Computed values

formula	system	functional	remark	shortest bond from adsorbate C to surface Pt [Å]
TMA/Pt(111) (clean surface)	coverage 0.94 per nm², intact	rev-vdW-DF2	at best metastable, as a reacted form is lower in r2SCAN+rVV10	2.10